First-principles data

[r²SCAN+rVV10] one-monolayer-thick SnS nanosheet adopting the SnS structure type, -2% biaxial strain, nonpolar reference structure in the polar cell (remark: not checked against measurements): E − E_polar = 77.72 meV per 4-atom cell